Compound	Space group	System	Theory	Remark	Result
trigonal In5Ga3TeSe7	P3m1, no. 156	neutral Te_Ga (site 2 of 3), 48-atom cell	rVV10	-	theoretical gap between the highest occupied and lowest unoccupied levels 0.000 eV
Mg6Ir2Ag	P-3m1	(11-20) surface, 9.1 Å film	DFT (PBEsol)	-	electronic density of states near the Fermi level (within about 0.2 eV) 0.471 states/eV per atom
rhombohedral RbNaHg2Br6	R-3, no. 148	-	PBEsol+D3	doubtful	hole effective mass m_h* harmonically averaged over directions 1.669 m_0
hexagonal Mg3Rh2PdIn3	P-62m, no. 189	neutral Pd_In, 27-atom cell	r2SCAN meta-GGA	-	electronic density of states near the Fermi level (within about 0.4 eV) 0.441 states/eV per atom
monoclinic Ru3Co2Ni2	Cm, no. 8	-	HISS	-	theoretical energy band gap 0.0 eV
(100)-oriented tetragonal Sr2ScO3F surface	P4/nmm, no. 129	4.0 Å film	SevenNet-0 (machine-learned potential)	-	surface energy γ 0.7 J/m2
rhombohedral ScSiSe3	R-3, no. 148	-	r2SCAN+D3(BJ)	-	electron effective mass 0.90 m_0
PtSi2	Pnnm	(110) surface, 12.3 Å film	WC	-	electronic density of states near the Fermi level (within about 0.2 eV) 0.293 states/eV per atom
Cs2MoOBr5	I4mm	-	DFT (PBEsol)	-	largest atomic spin magnetic moment 0.435 Bohr magnetons
tetragonal In2BP3	I-4m2, no. 119	-	DFT (PBEsol)	-	average volume per atom 20 Å³ per atom
Ca2LaAg2Ge2	-	(11-20) film, about 11 Å thick (on the ordered crystal's own axes), with Au for the outermost Ag	r2SCAN meta-GGA	-	theoretical energy band gap 0.0 eV
GeO	-	F_O in a sheet, 1 in 16	r2SCAN+rVV10	-	theoretical largest gap near E_F 1.594 eV; theoretical gap between the highest occupied and lowest unoccupied levels 0.000 eV
LaIrGeN	-	(100) film, about 10 Å thick (on the ordered crystal's own axes)	r2SCAN meta-GGA	-	vacuum work function 3.3 eV
(100)-oriented tetragonal V2Sn surface	I4/mmm, no. 139	4.8 Å film	HSE06 hybrid DFT	-	theoretical energy band gap 0.0 eV
tetragonal CrPt	P4/mmm, no. 123	-	DFT-LDA	doubtful	average volume per atom 13 Å³ per atom
tetragonal Ni2CuAl	I-4m2, no. 119	-	SevenNet-l3i5 (machine-learned potential)	-	elastic stiffness c44 82.66 GPa; VRH Poisson's ratio 0.370